DFT (r2SCAN) run on SrMgInGe2 (space group I-4m2, #119) finished: volume-normalized absorption cross section of a small nanosphere in water (400–700 nm) = 9.5 μm²/μm³, volume-normalized absorption cross section of a small nanosphere in water (700–1350 nm) = 5.2 μm²/μm³
DFT (r2SCAN) run on PdTl2 (space group I4/mcm, #140) finished: volume-normalized absorption cross section of a small nanosphere in water (400–700 nm) = 17 μm²/μm³, volume-normalized absorption cross section of a small nanosphere in water (700–1350 nm) = 2.8 μm²/μm³